## cubic Mg₂GeO₄ (magnesium orthogermanate) (Fd-3m), Ga replacing Ge, substituted fraction x = 1/8
DFT (r2SCAN) results
cell length a: 8.263 Å
average nearest-neighbor distance at the 4-coordinate dopant site: 1.867 Å
relative change in volume per atom: 0.560 %

## PdSe6Cl2 (P21/c), neutral Cl-on-Pd antisite, 36-atom cell, from the pure elements
hybrid DFT (HSE06) results
remark: doubtful: it includes the strain energy of another functional's geometry
formation energy E_f: 3.0 eV

## NdH2O2Cl (P21/m)
DFT (PBEsol) results
minimum nearest-neighbour distance: 0.980 Å

## cubic Ru₃Sn₇ (Im-3m), Cd replacing Ru, substituted fraction x = 1/12
hybrid DFT (HSE06) results
calculated energy gap between occupied and unoccupied states: 0.000 eV

## monoclinic MgHgZn₂S₄ (Cm)
hybrid DFT (HSE06) results
B_0: 65 GPa

## tetragonal FeCo₂S₄ (I4₁/amd), neutral vacancy on the Co sublattice, 28-atom host supercell
DFT (r2SCAN) results
avg. 1NN radial relaxation around the defect (+ outward, − inward): 0.101 Å
maximum atomic displacement in the host lattice: 0.135 Å

## rhombohedral Cr₈Ru₅ (10-11) (R-3m), film 3.9 angstroms in thickness
DFT (r2SCAN) results
calculated band gap: 0.0 eV

## triclinic ZnCrPO₅ (P-1), Au replacing Zn, substituted fraction x = 1/4
DFT (PBEsol) results
remark: doubtful: the moment doesn't fit the electron count, so bands are partly filled on this k-mesh
total spin moment per cell: 0.503 Bohr magnetons
largest on-site spin moment: 2.260 Bohr magnetons